Simulation summary

gaseous BCl2(OH2), name: aquadichloroboron; binary-encounter-Bethe (BEB) theory on G0W0 levels//ωB97X-D3(BJ) (remark: not checked against measurements); electron energy at the peak of the ionization cross section: 70 eV
gaseous PMe2(OtBu), name: (tert-butoxy)dimethylphosphine; binary-encounter-Bethe (BEB) theory on G0W0 levels//ωB97X-D3(BJ) (remark: not checked against measurements); electron energy at the peak of the ionization cross section: 72 eV
gaseous SiH2(thf), name: dihydrido(tetrahydrofuran)silicon; binary-encounter-Bethe (BEB) theory on G0W0 levels//ωB97X-D3(BJ) (remark: not checked against measurements); electron energy at the peak of the ionization cross section: 68 eV
gaseous SiMe2F(NHSiMe3), name: fluorodimethyl(trimethylsilylamino)silane; binary-encounter-Bethe (BEB) theory on G0W0 levels//ωB97X-D3(BJ) (remark: not checked against measurements); electron energy at the peak of the ionization cross section: 74 eV
gaseous SbHMe2, name: hydridodimethylantimony; binary-encounter-Bethe (BEB) theory on G0W0 levels//ωB97X-D3(BJ) (remark: not checked against measurements); electron energy at the peak of the ionization cross section: 62 eV
gaseous borazine; binary-encounter-Bethe (BEB) theory on G0W0 levels//ωB97X-D3(BJ) (remark: not checked against measurements); electron energy at the peak of the ionization cross section: 76 eV
gaseous SnH2(py), name: dihydrido(pyridine)tin; binary-encounter-Bethe (BEB) theory on G0W0 levels//ωB97X-D3(BJ) (remark: not checked against measurements); electron energy at the peak of the ionization cross section: 64 eV
gaseous SnH3(vinyl), name: trihydrido(vinyl)tin; binary-encounter-Bethe (BEB) theory on G0W0 levels//ωB97X-D3(BJ) (remark: not checked against measurements); electron energy at the peak of the ionization cross section: 62 eV
gaseous TeCl(OSiMe3), name: chloro(trimethylsiloxo)tellurium; binary-encounter-Bethe (BEB) theory on Hartree-Fock orbitals with an ωB97M-V threshold (remark: not checked against measurements); electron energy at the peak of the ionization cross section: 70 eV
gaseous C6H6, name: benzene; binary-encounter-Bethe (BEB) theory on G0W0 levels//ωB97X-D3(BJ) (remark: not checked against measurements); electron energy at the peak of the ionization cross section: 72 eV
gaseous ZnCl2(SMe2), name: dichloro(dimethyl sulfide)zinc; binary-encounter-Bethe (BEB) theory on G0W0 levels//ωB97X-D3(BJ) (remark: not checked against measurements); electron energy at the peak of the ionization cross section: 74 eV
gaseous InH3(NH3), name: amminetrihydridoindium; binary-encounter-Bethe (BEB) theory on G0W0 levels//ωB97X-D3(BJ) (remark: not checked against measurements); electron energy at the peak of the ionization cross section: 72 eV